Simulation summary

L12 TaIr3, r2SCAN-relaxed structure | HSE06 + Boltzmann transport with a constant relaxation time (remark: the same calculation in r2SCAN missed its lab check on Hall coefficients for a constant mean free path) | ordinary weak-field Hall coefficient at 295 K (negative if electron-like): 3.83 ×10⁻¹⁰ m³/C
Hg3Tl (Pm-3m, #221), r2SCAN-relaxed structure | HSE06 + Boltzmann transport with a constant mean free path (remark: the same calculation in r2SCAN missed its lab check) | ordinary weak-field Hall coefficient at 295 K (negative if electron-like): -6.07 ×10⁻¹⁰ m³/C
Zr2Au2In (P4/mbm, #127), r2SCAN-relaxed structure | r²SCAN + spin-orbit coupling + Boltzmann transport with a constant relaxation time (remark: the same calculation in r2SCAN missed its lab check on Hall coefficients for a constant mean free path; a component's sign depends on the scattering that is assumed; so anisotropic that a polycrystal's value can lie far from the mean) | ordinary weak-field Hall coefficient at 295 K (negative if electron-like) (field along a): -2.11 ×10⁻¹⁰ m³/C | ordinary weak-field Hall coefficient at 295 K (negative if electron-like) (field along c): -12.8 ×10⁻¹⁰ m³/C | ordinary weak-field Hall coefficient at 295 K (negative if electron-like) (averaged over directions): -5.66 ×10⁻¹⁰ m³/C
La3Ta2N6 (I4/mmm, #139), r2SCAN-relaxed structure | HSE06 + Boltzmann transport with a constant relaxation time (remark: the same calculation in r2SCAN missed its lab check on Hall coefficients for a constant mean free path; so anisotropic that a polycrystal's value can lie far from the mean; numerically unsure, as it hardly conducts in one direction) | ordinary weak-field Hall coefficient at 295 K (negative if electron-like) (field along a): -12.9 ×10⁻¹⁰ m³/C | ordinary weak-field Hall coefficient at 295 K (negative if electron-like) (field along c): -13.4 ×10⁻¹⁰ m³/C | ordinary weak-field Hall coefficient at 295 K (negative if electron-like) (averaged over directions): -13.1 ×10⁻¹⁰ m³/C
ZrTe3 (P2_1/m, #11), structure optimized with r2SCAN, axes chosen so that c > a > b | PBEsol + Boltzmann transport with a constant relaxation time (remark: the same calculation in r2SCAN missed its lab check on Hall coefficients for a constant mean free path; without dispersion, so weakly bound layers or chains may lie too far apart; a component's sign depends on the scattering that is assumed; so anisotropic that a polycrystal's value can lie far from the mean; numerically unsure, as it hardly conducts in one direction) | ordinary weak-field Hall coefficient at 295 K (negative if electron-like) (averaged over directions): -8.34 ×10⁻¹⁰ m³/C
Heusler Ni2TiIn, r2SCAN-relaxed structure | LAK + Boltzmann transport with a constant mean free path (remark: the same calculation in r2SCAN missed its lab check; the lattice has imaginary phonons at 295 K in one or more functionals; the mean Hall coefficient's sign depends on the scattering that is assumed) | ordinary weak-field Hall coefficient at 295 K (negative if electron-like): -0.038 ×10⁻¹⁰ m³/C
Ca6Cu2Sn7 (C2/m, #12), r2SCAN-optimized geometry with lattice parameters b < c < a | LAK + Boltzmann transport with a constant mean free path (remark: the same calculation in r2SCAN missed its lab check; so anisotropic that a polycrystal's value can lie far from the mean) | ordinary weak-field Hall coefficient at 295 K (negative if electron-like) (averaged over directions): 10.9 ×10⁻¹⁰ m³/C
cubic ReO3 (Pm-3m, #221), r2SCAN-relaxed structure | LAK + Boltzmann transport with a constant mean free path (remark: the same calculation in r2SCAN missed its lab check) | ordinary weak-field Hall coefficient at 295 K (negative if electron-like): -2.46 ×10⁻¹⁰ m³/C
ZrTi2O (Cmmm, #65), lattice parameters ordered b > a > c | RPBE + Boltzmann transport with electron-phonon scattering (remark: the same calculation in r2SCAN missed its lab check on Hall coefficients for a constant mean free path) | ordinary weak-field Hall coefficient at 295 K (negative if electron-like) (field along a): -0.783 ×10⁻¹⁰ m³/C | ordinary weak-field Hall coefficient at 295 K (negative if electron-like) (field along b): 1.84 ×10⁻¹⁰ m³/C | ordinary weak-field Hall coefficient at 295 K (negative if electron-like) (field along c): -3.02 ×10⁻¹⁰ m³/C | ordinary weak-field Hall coefficient at 295 K (negative if electron-like) (averaged over directions): -0.653 ×10⁻¹⁰ m³/C | phonon-limited Hall mobility at 295 K (from the means over directions): 1.9 cm²/(V s)
Heusler YPd2In, r2SCAN-relaxed structure | r²SCAN + spin-orbit coupling + Boltzmann transport with a constant mean free path (remark: the same calculation in r2SCAN missed its lab check; the lattice has imaginary phonons at 295 K in one or more functionals; the mean Hall coefficient's sign depends on the scattering that is assumed) | ordinary weak-field Hall coefficient at 295 K (negative if electron-like): 0.926 ×10⁻¹⁰ m³/C
YPt2 (Fd-3m), r2SCAN structure | r²SCAN + spin-orbit coupling + Boltzmann transport with a constant mean free path (remark: the same calculation in r2SCAN missed its lab check) | ordinary weak-field Hall coefficient at 295 K (negative if electron-like): 4.21 ×10⁻¹⁰ m³/C
HfOsSi (Ima2, #46), at the r2SCAN equilibrium geometry, lattice constants ordered c < a < b | HSE06 + Boltzmann transport with a constant mean free path (remark: the same calculation in r2SCAN missed its lab check; so anisotropic that a polycrystal's value can lie far from the mean) | ordinary weak-field Hall coefficient at 295 K (negative if electron-like) (field along a): 12.2 ×10⁻¹⁰ m³/C | ordinary weak-field Hall coefficient at 295 K (negative if electron-like) (field along b): 8.07 ×10⁻¹⁰ m³/C | ordinary weak-field Hall coefficient at 295 K (negative if electron-like) (field along c): -4.99 ×10⁻¹⁰ m³/C | ordinary weak-field Hall coefficient at 295 K (negative if electron-like) (averaged over directions): 5.10 ×10⁻¹⁰ m³/C